We ran r2SCAN meta-GGA on rock-salt SeSn (space group Fm-3m) and found that its energy per atom referenced to the I4/mmm structure is -16.52 meV atom⁻¹.